## an O vacancy near the interface of amorphous Al2O3 on amorphous In3GaZn2O8, 0.1 Å into the amorphous In3GaZn2O8 from interface 1, at a site bonded to 1 Al + 1 Ga + 1 In
DFT-HSE06 results
remark: one site in one model; shallow levels aren't counted; a lower structure may be missing
stable defect charge from VBM to CBM of amorphous In3GaZn2O8: 2 e

## W replacing In, plus added H, near the interface of an amorphous HfO2 layer on amorphous In3GaZn2O8, d_int = 3.0 Å (in a-In3GaZn2O8, from interface #1)
DFT-r2SCAN results
remark: one site in one model; shallow levels aren't counted; the passivant doesn't stay bonded at the defect
stable defect charge from VBM to CBM of amorphous In3GaZn2O8: 4 e